When tetragonal WCo$_{2}$Al$_{3}$ (space group No. 123) is calculated with MS-PBEl, the energy of formation is -0.37 eV/atom. We ran PBEsol on orthorhombic CdZnSeTe (space group No. 24) (external pressure of 2 GPa) and found that its theoretical band gap is 0.71 eV. When monoclinic Li$_{4}$SnSiS$_{6}$ (space group No. 8) is calculated with PBEsol, the energy of formation is -1.00 eV/atom. When tetragonal MgAg$_{2}$SiS$_{4}$ (space group No. 121) is calculated with r2SCAN, the volume is 21.7 Å³/atom.